Computed values

We ran r2SCAN on a neutral native Cd interstitial in ordered CdSe$_{0.5}$Te$_{0.5}$ (Cm) (32-atom supercell) and found that its maximum change in position of a host atom is 0.318 Å.